crystal, space group, case, theory, remark, hole capture barrier from Marcus theory (initial charge state +1) [eV]
monoclinic HfO2, P21/c, "Re on Hf's site, net spin 1 μB at charge +2 and 2 μB at charge +1", hybrid DFT (HSE06), "the host also self-traps holes; such barriers missed their lab check, and real ones can be far lower", 0.19